Computed values

Calculations on WAl₂B₂ [Imm2] with GGA-PBEsol yield a volume per atom of 12 Å³/atom.
Calculations on GeSiN₂O [Cm] ((001) in-plane biaxial strain of +3%) with LDA yield a strain energy per atom of 20.83 meV/atom and an average in-plane normal stress (+ tensile, − compressive) of 8.918 GPa.
Calculations on K2Na3Ag3Se4 [Cm] (+1% biaxial strain in the (001) plane) with GGA-PBE yield a first-shell Se bond distance (max.) of 2.847 angstrom and a strain perpendicular to the (001) plane of -0.750 %.
Calculations on Y₂CdS₄ thiospinel ((001) biaxial strain, ε∥ = +1%, ε⊥ = 0) with r2SCAN+D3(BJ) yield a conduction-band effective mass of 0.26 m0.
Calculations on CsBa2AsBr2 [P-6m2] (-1.5% biaxial strain in the (0001) plane) with HSE yield a calculated bandgap energy of 1.5 eV.
Experiment gives Hf0.5Ti0.5O2 (orthorhombic, Pbcn) a refractive index of 2.2 (film, at 550 nm, annealed, XPS Hf:Ti 0.38:0.62). Calculations on ordered Hf₀.₅Ti₀.₅O₂ [I4̄m2] with GGA-PBEsol yield a lowest ω_opt(Γ) (< 0 if imaginary) of -102.0 cm⁻¹, an orientationally averaged electronic relative permittivity εr,∞ of 5.412, an isotropically averaged refractive index n(λ → ∞) of 2.326 and a birefringence Δn (ne − no) of -0.143.
Calculations on α-Bi₂SeO₅ with rev-vdW-DF2 yield a hole effective mass (harmonic mean over directions) of 1.646 m0.
With LDA, we obtain for FeCoC₂O₆ [R3̄] ((0001) in-plane biaxial strain of -2.4%) an a-axis length of 4.489 angstrom, a lattice parameter c of 14.82 angstrom, a density ρ of 4.523 g cm⁻³, an average nearest-neighbour interatomic distance of 1.435 angstrom, a shortest center-to-vertex distance in the O coordination polyhedron of 1.286 angstrom and a first-shell O bond distance (max.) of 1.286 angstrom.
Calculations on SrSnHfZrO₆ [R3m] with MACE-MPA-0 (machine-learned potential) yield a lowest ω_opt(Γ) (< 0 if imaginary) of -114.5 cm⁻¹.
With GGA-PBE, we obtain for half-Heusler HfNiSi ((001) in-plane biaxial strain of +1.5%) a volume per atom of 17 Å³/atom.
With LAK, we obtain for CdInAlO₄ [R3m] a conduction-band effective mass of 0.27 m0.
With PBE0, we obtain for BaFCl [P4/nmm] a calculated bandgap energy of 7.6 eV.